Computed values

[LAK + Boltzmann transport with a constant mean free path] SrRu2As2 [I4/mmm], r2SCAN structure (remark: not checked against measurements): [ρ(B) − ρ(0)]/ρ(0) (orbital, B ⊥ J, mean of three axes, Bλ = 100 T nm) = 0.45 %, [ρ(B) − ρ(0)]/ρ(0) (orbital, B ⊥ J, mean of three axes, Bλ = 1000 T nm) = 18 %, orbital contribution to the longitudinal magnetoresistance at Bλ = 100 T nm, averaged over x, y and z = 0.077 %, orbital contribution to the longitudinal magnetoresistance at Bλ = 1000 T nm, averaged over x, y and z = 2.0 %